Simulation summary

At the LDA level, Mg<sub>4</sub>CuSe<sub>5</sub> (magnesium copper selenide) (No. 71) shows a theoretical band gap of 0.00 eV.